CdSnO3 (R3c), neutral F interstitial, 40-atom cell by LDA => total magnetic moment per cell 1 μ_B, maximum site-projected spin moment 0.545 μ_B
monoclinic AlBiTe<sub>3</sub> (P2<sub>1</sub>/m) by GGA-PBEsol => volume per atom 36 Å³ per atom
FeCo2 (R3m), neutral Co vacancy (6-fold site), 24-atom cell, Fe-rich by GGA-PBEsol => E<sub>form</sub> 0.8 eV
tetragonal Ag<sub>4</sub>SSe (P4mm), silver-site lead (PbAg), 1/16 substitution by GGA-PBEsol (remark: doubtful: the moment doesn't fit the electron count, so bands are partly filled on this k-mesh) => total magnetic moment per cell 0.777 μ_B, maximum site-projected spin moment 0.118 μ_B